DFT results

* initially clean Al(110) after adsorption of 4.4 S atoms per nm², lateral cell area of 0.90 nm²: RPBE//r2SCAN+rVV10 (remark: a rebuilt layer, which a real surface needn't reach; r2SCAN+rVV10 missed its lab check on level shifts) work function 4.14 eV, work function change relative to the unmodified surface 0.12 eV
* adsorbed layer of P atoms on Rh(211), simulation cell of 1.07 nm² in the surface plane: rev-vdW-DF2 surface work function at 13.1 adsorbates/nm² 5.04 eV, mean Bader charge per adsorbate at 13.1 per nm² 0.08 e
* overlayer of CH3O on Si-terminated NbSi2(10-12), simulation cell of 1.53 nm² in the surface plane: rev-vdW-DF2 surface work function at 0.7 adsorbates/nm² 4.52 eV, mean Bader charge per adsorbate at 0.7 per nm² -0.79 e, surface work function at 2.6 adsorbates/nm² 3.58 eV, mean Bader charge per adsorbate at 2.6 per nm² -0.82 e, surface work function at 3.9 adsorbates/nm² 3.12 eV, mean Bader charge per adsorbate at 3.9 per nm² -0.83 e
* TiN(111) surface with 1 ML of F at the lattice positions of the next N layer, lateral cell area: 0.93 nm²: r2SCAN+rVV10 work function 4.31 eV
* CoSi2 (space group Fm-3m), free-standing 1.63 nm diameter [110] nanowire, 63 atoms per repeat, as Co21Si42: RPBE on rescaled r2SCAN geometries (remark: this method missed its lab check on elements' work functions) work function 4.72 eV
* epitaxial Cu strained to the in-plane lattice of Zn(0001), film thickness of 2 monolayers: r2SCAN+rVV10 work function 4.89 eV, d_min(first layer–Zn_sub) 2.56 Å, q_Bader per atom (first layer) -0.02 e, abs(μ_spin) per atom (Hirshfeld, top layer) 0.00 Bohr magnetons, d-band center of the topmost atomic layer (E_F = 0) -2.43 eV
* epitaxial Au strained to the in-plane lattice of Ag(111), film thickness of 3 monolayers: r2SCAN+rVV10 work function 5.26 eV, d_min(first layer–Ag_sub) 2.89 Å, q_Bader per atom (first layer) -0.08 e, abs(μ_spin) per atom (Hirshfeld, top layer) 0.00 Bohr magnetons, d-band center of the topmost atomic layer (E_F = 0) -3.62 eV
* Al(CH3)/Ir(111), simulation cell of 1.03 nm² in the surface plane: rev-vdW-DF2 surface work function at 5.8 adsorbates/nm² 4.53 eV, mean Bader charge per adsorbate at 5.8 per nm² 1.34 e, surface work function at 6.8 adsorbates/nm² 4.48 eV, mean Bader charge per adsorbate at 6.8 per nm² 1.34 e, surface work function at 8.7 adsorbates/nm² 4.46 eV, mean Bader charge per adsorbate at 8.7 per nm² 1.32 e
* initially bare Cu(110), after adsorbing 11.2 Br per nm², 0.72 nm² cell: RPBE//r2SCAN+rVV10 (remark: a rebuilt layer, which a real surface needn't reach; r2SCAN+rVV10 missed its lab check on level shifts) work function 5.67 eV, work function change relative to the unmodified surface 1.37 eV
* layer of PhEt(ads) on Mo(111), 1.2 nm² cell, PhEt: ethylbenzene: rev-vdW-DF2 surface work function at 3.3 adsorbates/nm² 2.96 eV, mean Bader charge per adsorbate at 3.3 per nm² -0.76 e
* IrAl (space group Pm-3m), free-standing 0.8 nm diameter [110] nanowire, 16 atoms per repeat, as Al8Ir8: PBEsol on rescaled r2SCAN geometries (remark: this method missed its lab check on elements' work functions) work function 4.52 eV
* WSi2 (space group I4/mmm), freestanding [110]-oriented nanowire, 0.48 nm in diameter,, W2Si4 per period, 6 atoms in total: r2SCAN (remark: this method missed its lab check on elements' work functions; partly reconstructed from the ideal cut; magnetic here, unlike the bulk, perhaps spuriously) work function 4.51 eV